Calculated properties

In3GaSb4 (#160), V_In⁰ center (site 1 of 3), 32 atoms/cell by PBEsol → average DOS within approximately ±0.4 eV of the Fermi level 0.324 states/eV per atom